Crystal  Symmetry  Theory  Mean distance from Br to its 2 nearest neighbours [Å]  Mean distance from Cl to its 2 nearest neighbours [Å]
Be2 Br3 Cl1  Cm  r2SCAN+D3(BJ)  2.189  2.025